DFT results

amorphous phase of In-Ga-Zn-O with 3:2:1 cation stoichiometry, Ga atom (neighbours O at 1.82, 1.83, 1.90 and 1.97 Å; nearest metal Ga at 2.82 Å; 1.86 Å from the defect) at an O vacancy (charge +2; the missing O was bonded to 1 In and 2 Ga; nearest metals Ga at 1.9 Å, Ga at 2.1 Å, In at 2.1 Å, In at 3.3 Å and Ga at 3.5 Å); HSE06 on r²SCAN geometries (remark: such values missed their lab check; a learned potential made the glass; includes a lasting rearrangement of the glass); NQCC C_Q for Ga-71 25.3 MHz; asymmetry parameter η of the electric field gradient tensor 0.34
amorphous phase of In-Ga-Zn-O with 2:3:1 cation stoichiometry, Ga atom (bonded to 4 O; to 5 O without the defect; 2.63 Å from the defect) at an O vacancy with one H 2.9 Å away (charge -1; as H on metal; the missing O was bonded to 2 In and 2 Ga; the metals nearest to the vacant site are Zn at 0.9 Å, In at 2.2 Å, In at 2.4 Å, Ga at 2.6 Å and Zn at 3.4 Å); LAK on r²SCAN geometries (remark: such values missed their lab check; a learned potential made the glass; metals trap two of the electrons, and in HSE06 such forms are almost never as stable as charge +1); NQCC C_Q for Ga-71 21.4 MHz
glassy Ga2O3, Ga atom (bonded to 6 O at 1.89 to 2.25 Å), quenched, defect-free, sample ID 7; LAK on r²SCAN geometries (remark: such values missed their lab check; a learned potential made the glass); NQCC C_Q for Ga-71 -17.5 MHz
amorphous InGaO_x (In/Ga = 1/5), Ga atom (bonded to 6 O; 3.93 Å from the defect) at an O vacancy (charge +2; the missing O was bonded to 3 Ga; nearest metals Ga at 1.6 Å, Ga at 2.0 Å, Ga at 2.1 Å, In at 2.9 Å and Ga at 3.6 Å); LAK on r²SCAN geometries (remark: such values missed their lab check; a learned potential made the glass); NQCC C_Q for Ga-71 -24.7 MHz
amorphous In-Ga oxide (In:Ga = 1:2), Ga atom (bonded to 5 O at 1.84 to 2.22 Å), defect-free, quenched sample 5; LAK on r²SCAN geometries (remark: such values missed their lab check; a learned potential made the glass); NQCC C_Q for Ga-71 -19.2 MHz
amorphous InGaO_x (In/Ga = 1/1), Ga atom (bonded to 4 O at 1.85 to 1.87 Å), quenched, defect-free, sample ID 5; r²SCAN with semicore states (remark: such values missed their lab check; a learned potential made the glass; the sign means little, as η is near 1); NQCC C_Q for Ga-71 -11.5 MHz
amorphous In-Ga-Zn oxide (In:Ga:Zn = 1:4:1), Ga atom (bonded to 4 O; 3.96 Å from the defect) at interstitial H (charge -1; as a hydroxyl; nearest metals Ga at 2.5 Å, Ga at 2.6 Å, In at 2.8 Å, Ga at 2.8 Å and Ga at 3.6 Å); HSE06 on r²SCAN geometries (remark: such values missed their lab check; a learned potential made the glass; metals trap two of the electrons, and in HSE06 such forms are almost never as stable as charge +1); NQCC C_Q for Ga-71 -17.2 MHz
amorphous Ga-Zn oxide (Ga:Zn = 5:1), Ga atom (bonded to 5 O; 3.43 Å from the defect) at interstitial H (charge +1; as a hydroxyl; nearest metals Ga at 2.3 Å, Ga at 2.8 Å, Ga at 2.9 Å, Zn at 2.9 Å and Ga at 3.1 Å); LAK on r²SCAN geometries (remark: such values missed their lab check; a learned potential made the glass); NQCC C_Q for Ga-71 24.0 MHz
amorphous InGaO_x (In/Ga = 2/1), Ga atom (bonded to 5 O; 2.91 Å from the defect) at interstitial H (charge +1; as a hydroxyl; nearest metals In at 2.5 Å, In at 2.7 Å, Ga at 2.7 Å, In at 2.7 Å and In at 2.9 Å); r²SCAN (remark: such values missed their lab check; a learned potential made the glass); NQCC C_Q for Ga-71 15.1 MHz; asymmetry parameter η of the electric field gradient tensor 0.85
amorphous InGaO_x (In/Ga = 3/1), Ga atom (bonded to 4 O at 1.83 to 1.93 Å), quenched, defect-free, sample ID 7; r²SCAN with semicore states (remark: such values missed their lab check; a learned potential made the glass; the sign means little, as η is near 1); NQCC C_Q for Ga-71 -18.8 MHz
glassy InGaZnO4, Ga atom (bonded to 4 O; 3.59 Å from the defect) at an O vacancy (charge +2; the missing O was bonded to 1 In, 1 Ga and 2 Zn; nearest metals Zn at 2.2 Å, Zn at 2.4 Å, Ga at 2.5 Å, In at 2.6 Å and Ga at 3.5 Å); HSE06 on r²SCAN geometries (remark: such values missed their lab check; a learned potential made the glass); NQCC C_Q for Ga-71 17.1 MHz
amorphous phase of In-Ga-Zn-O with 1:1:2 cation stoichiometry, Ga atom (bonded to 5 O at 1.88 to 2.02 Å), quenched, defect-free, sample ID 7; LAK on r²SCAN geometries (remark: such values missed their lab check; a learned potential made the glass); NQCC C_Q for Ga-71 20.2 MHz
amorphous GaZnO_x (Ga/Zn = 2/1), Ga atom (bonded to 4 O at 1.82 to 1.88 Å) (the lower in coupling of 2 such), quenched, defect-free, sample ID 6; r²SCAN with semicore states (remark: such values missed their lab check; a learned potential made the glass); NQCC C_Q for Ga-71 -7.5 MHz
amorphous phase of In-Ga-Zn-O with 1:3:6 cation stoichiometry, Ga atom (bonded to 4 O at 1.82 to 1.90 Å), quenched, defect-free, sample ID 7; r²SCAN with semicore states (remark: such values missed their lab check; a learned potential made the glass); NQCC C_Q for Ga-71 19.9 MHz
amorphous GaZnO_x (Ga/Zn = 1/1), Ga atom (bonded to 4 O; 3.59 Å from the defect) at an O vacancy (charge 0; the missing O was bonded to 2 Ga and 1 Zn; nearest metals Ga at 1.7 Å, Zn at 1.9 Å, Ga at 2.9 Å, Ga at 3.0 Å and Ga at 3.6 Å); r²SCAN (remark: such values missed their lab check; a learned potential made the glass; includes a lasting rearrangement of the glass); NQCC C_Q for Ga-71 -18.9 MHz; asymmetry parameter η of the electric field gradient tensor 0.30
amorphous phase of In-Ga-Zn-O with 1:3:2 cation stoichiometry, Ga atom (neighbours O at 1.78, 1.83, 1.84 and 1.96 Å; nearest metal Ga at 2.79 Å; 3.25 Å from the defect) at an O vacancy (charge +2; the missing O was bonded to 3 Ga; nearest metals Ga at 1.9 Å, Ga at 2.1 Å, Ga at 2.4 Å, Ga at 3.3 Å and Ga at 3.3 Å); LAK on r²SCAN geometries (remark: such values missed their lab check; a learned potential made the glass; includes a lasting rearrangement of the glass); NQCC C_Q for Ga-71 31.1 MHz; asymmetry parameter η of the electric field gradient tensor 0.53